Calculated properties

Cd<sub>3</sub>Al<sub>2</sub>SnO<sub>8</sub> [Cm] was studied in MACE-MPA-0 (machine-learned potential), where its lowest zone-center optical phonon frequency (negative if imaginary) equals 64.76 cm⁻¹.